ordered Sc0.4In0.2Al0.4N (#166) by PBEsol -> formation energy -1.25 eV per atom
SrCo2As2 (#139) by SevenNet-l3i5 (machine-learned potential) (remark: without LO-TO splitting) -> highest zone-center phonon frequency 242 cm⁻¹
CaCdC2N4 (#166), m/n superlattice, m = 1, n = 1 by optB88-vdW (remark: doubtful: it includes the strain energy of another functional's geometry) -> formation energy -0.60 eV per atom
ordered W0.75Mo0.25O2 (#25) by LDA -> formation energy -2.31 eV per atom
BeZn3S2Se2 (#35), biaxially strained by +0.5% in the (001) plane by PET-OMat-S (machine-learned potential) -> volume 20.3 Å³ per atom
Ta3S2 (#139) by rVV10 -> formation energy -0.66 eV per atom
ordered Hf1.5Zr0.5Al (#164) by HSE06 -> density of states within about 0.2 eV of the Fermi level 0.619 states/eV per atom
ordered Cd0.5Zn0.5Se0.25Te0.75 (#160) by r2SCAN -> volume 30.3 Å³ per atom
SrGeN2 (#122) by HSE06 -> volume 14.3 Å³ per atom
Mo3Ru (#123), cell parameters taken from Ta3Ru by AM05 -> density of states within about 0.2 eV of the Fermi level 1.282 states/eV per atom, mean Fermi velocity 3.099 10⁵ m/s
Zn2ZrO4 (Imma) by r2SCAN -> mean electron effective mass 0.36 electron masses
Ga7As5Sb2 (#119), cell parameters taken from Al7As5Sb2 by PBEsol -> calculated band gap 0.00 eV